Computed values

D022 TaAl3 (space group I4/mmm), +2% biaxial strain in the (001) plane, other dimensions held
functional: EAM (force field)
lowest optical-branch frequency at the BZ center (negative for an imaginary mode): 107.8 cm⁻¹

LaCeIr2Ga6 (space group Amm2), +2% biaxial strain in the (001) plane, other dimensions held
functional: MACE-MPA-0 (machine-learned potential)
lowest optical-branch frequency at the BZ center (negative for an imaginary mode): 41.09 cm⁻¹

tetragonal beryllium selenide (BeSe) (space group P4_2/mnm, tetragonal)
functional: PBEsol
lowest optical-branch frequency at the BZ center (negative for an imaginary mode): 37.83 cm⁻¹
average lattice thermal conductivity at room temperature: 39.76 W m⁻¹ K⁻¹
in-plane (⊥ c) lattice thermal conductivity at room temperature: 31.90 W m⁻¹ K⁻¹
lattice contribution to the c-axis thermal conductivity at room temperature: 55.47 W m⁻¹ K⁻¹
average lattice thermal conductivity of the isotopically pure crystal at room temperature: 52.56 W m⁻¹ K⁻¹

orthorhombic Ba3Ca4O7 (space group Immm, orthorhombic)
functional: rigid-ion Morse (force field)
lowest optical-branch frequency at the BZ center (negative for an imaginary mode): -41.86 cm⁻¹

monoclinic Br3I2InTl4 (space group C2/m, monoclinic)
functional: r²SCAN
lowest optical-branch frequency at the BZ center (negative for an imaginary mode): 18.48 cm⁻¹
average ε∞: 4.996
long-wavelength refractive index n∞ averaged over polarisation directions: 2.235

monoclinic Te6TiZr2 (space group C2/m, monoclinic)
functional: r2SCAN+rVV10
lowest optical-branch frequency at the BZ center (negative for an imaginary mode): 49.08 cm⁻¹

orthorhombic ordered CdS0.25Se0.75 (space group Pmn2_1, orthorhombic), at p = 1.5 GPa
functional: r²SCAN
lowest optical-branch frequency at the BZ center (negative for an imaginary mode): 31.06 cm⁻¹

CsBeBrCl2 (space group Cc), -1.2% uniaxial strain along [100]
functional: r²SCAN
lowest optical-branch frequency at the BZ center (negative for an imaginary mode): 31.22 cm⁻¹
average ε∞: 2.571
long-wavelength refractive index n∞ averaged over polarisation directions: 1.604

WC-type zirconium monosulfide (space group P-6m2, hexagonal), +2% biaxial strain parallel to (10-10)
functional: PBEsol
lowest optical-branch frequency at the BZ center (negative for an imaginary mode): 294.2 cm⁻¹

trigonal BrO6PdRb (space group P312, trigonal), in the CsPdO6Br lattice
functional: LDA
lowest optical-branch frequency at the BZ center (negative for an imaginary mode): 54.68 cm⁻¹
average ε∞: 4.848
long-wavelength refractive index n∞ averaged over polarisation directions: 2.202

triclinic ordered Ta0.5Nb0.5WMo4 (space group P-1, triclinic), +1.2% biaxial strain parallel to (100)
functional: r²SCAN
lowest optical-branch frequency at the BZ center (negative for an imaginary mode): 120.3 cm⁻¹

rhombohedral CF2Sc2 (space group R-3m, rhombohedral), +2.25% (0001) biaxial strain, out-of-plane dimension fixed
functional: rVV10
lowest optical-branch frequency at the BZ center (negative for an imaginary mode): 158.1 cm⁻¹